Calculated properties

At the PBE level, NbTiO4 (niobium titanium oxide) (I-4m2, #119) shows an E_form of -2.78 eV atom⁻¹.